{"formula": "FeCl3", "sg": "P63/mcm, no. 193", "xc": "r2SCAN meta-GGA", "net magnetic moment μ [μB/atom]": 1.21}
{"formula": "Sr4V2Fe7O17", "sg": "C2, no. 5", "xc": "PBE+U", "net magnetic moment μ [μB/atom]": 0.27}
{"formula": "RuCo3Si4", "sg": "R3, no. 146", "xc": "DFT (PBEsol)", "net magnetic moment μ [μB/atom]": 0.00}
{"formula": "CuPdNiSn", "sg": "F-43m, no. 216", "case": "lattice parameters set to CuPdNiGa values", "xc": "r2SCAN+rVV10", "net magnetic moment μ [μB/atom]": 0.00}
{"formula": "VO2", "sg": "I41/amd", "xc": "RPBE", "net magnetic moment μ [μB/atom]": 0.33}
{"formula": "CdNiTiTe4", "case": "freestanding sheet, both in-plane lattice constants changed by +0.5%", "xc": "WC", "net magnetic moment μ [μB/atom]": 0.00}
{"formula": "Gd2O2Se", "sg": "I4/mmm, no. 139", "xc": "r2SCAN meta-GGA", "net magnetic moment μ [μB/atom]": 2.80}
{"formula": "VHf2NbO8", "sg": "Cmm2, no. 35", "xc": "DFT (PBE)", "net magnetic moment μ [μB/atom]": 0.17}
{"formula": "VMnAl2B2", "sg": "Amm2, no. 38", "xc": "DFT (PBE)", "net magnetic moment μ [μB/atom]": 0.11}
{"formula": "Nb2TiVSe8", "sg": "C2/m", "case": "+1.5% biaxial strain in the (001) plane", "xc": "r2SCAN meta-GGA", "net magnetic moment μ [μB/atom]": 0.22}
{"formula": "cubic LaCoO3", "sg": "Pm-3m", "expt.": "LaCoO3 (phase not stated): saturation moment per atom = 0.14 μB (film, 10 K, epitaxially strained on LSAT(111))", "xc": "HSE06 hybrid DFT", "remark": "doubtful", "net magnetic moment μ [μB/atom]": 0.00}
{"formula": "VBr3", "case": "sheet", "xc": "DFT (PBEsol)", "net magnetic moment μ [μB/atom]": 0.50}
{"formula": "MnFePd2", "sg": "Pmmm", "case": "on the lattice of MnFeNi2", "xc": "DFT (PBE)", "net magnetic moment μ [μB/atom]": 1.69}
{"formula": "Zr2V3Ru", "sg": "P63/mmc, no. 194", "xc": "DFT (PBE)", "net magnetic moment μ [μB/atom]": 0.00}
{"formula": "RuCo4Cu", "sg": "C2/m, no. 12", "xc": "DFT (PBEsol)", "net magnetic moment μ [μB/atom]": 1.02}
{"formula": "MgCr3O6", "sg": "Cmmm, no. 65", "xc": "PBE+U", "net magnetic moment μ [μB/atom]": 0.80}